HSE06 gives a (100) slab of α-NbBiO4 (terminated by 2 O over NbO2, from the bulk band edges) an electron affinity of 3.19 eV.
HSE06 predicts that a (101) slab of orthorhombic ZnBa2S3 in Pnma (terminated by a half-occupied layer of Zn over 2 S, from the bulk band edges) has an electron affinity of 2.76 eV.
r²SCAN gives a (11-20) slab of AlN (terminated by AlN over AlN, from the bulk band edges) an electron affinity of 1.28 eV. Experimentally, AlN (P63mc) has an electron affinity of 1.9 eV.
HSE06 predicts that a (001) slab of orthorhombic InSbS3 in Pnma (terminated by S over Sb, from the bulk band edges) has an electron affinity of 4.35 eV.